Computed values

We ran r2SCAN meta-GGA on tetragonal Be5Cu2Pd2Fe (P4/mmm) and found that its D_calc is 7.12 g/cc, its E_hull (compound itself excluded from the hull) is 68 meV/atom, its cohesive energy is 4.22 eV atom⁻¹ and its density of states at the Fermi level is 0.32 per eV per atom.